DFT (PBEsol) gives hexagonal NbMo2CN2 (P-6m2) (biaxial ε_∥ = -0.5%, (11-20) plane) a calculated bandgap of 0.0 eV. optB88-vdW gives tetragonal BaSrTi2O6 (I4mm) (biaxial ε_∥ = +2%, (100) plane) a calculated bandgap of 1.8 eV. In the lab, Ba0.5Sr0.5TiO3 (alloy, Pm-3m) shows an optical gap of 3.2 eV (film, spin-coated at 8000 rpm on Si(100), annealed 850 C, reflectance Tauc plot).